Calculated properties

PET-OMAD-S (machine-learned potential) run on GePt6SiTa (space group P-6) (remark: doubtful: the cell and its end members may not have kept one structure) finished: mixing energy relative to Pt6Ge2Si and Pt6Ta2Si in the P-6 structure = 29.80 meV per atom
DFT-PBEsol run on MoN2V (space group P-6m2), (11-20) surface, t_film = 5.6 Å finished: DOS within ~0.2 eV of EF = 0.604 states/eV per atom